First-principles data

| Formula | Symmetry | Method | Wavenumber of the lowest-lying optical phonon at the Brillouin zone centre (negative if imaginary) [cm^-1] |
|---|---|---|---|
| Sb2SSeI2 | Pmn2_1 | PET-MAD-S 1.6+D3(BJ) (machine-learned potential) | 26.63 |